[DFT (PBEsol)] Heusler AlNi2Zr, lattice parameters set to ZrNi2Ga values: mean nearest-neighbour (NN) spacing = 2.612 Å, ⟨d_NN⟩ (Al site, 8-fold coordination) = 2.612 Å
[r²SCAN+rVV10] NiSc [#221]: computed E_gap = 0.0 eV
[DFT (PBEsol)] Al5RhMo2 [#123]: B_0 = 161 GPa
[DFT (r2SCAN)] TiHfCN [#123], lattice parameters set to HfZrCN values: average DOS within approximately ±0.2 eV of the Fermi level = 0.320 states/eV per atom, average Fermi velocity = 6.347 10⁵ m/s, intraband plasma frequency ω_p (isotropic average) = 5.445 eV, Drude plasma frequency for light polarized in the basal plane = 5.361 eV, unscreened plasma frequency along c = 5.610 eV, ρ_0λ averaged over transport directions = 11.22 10⁻¹⁶ Ω m²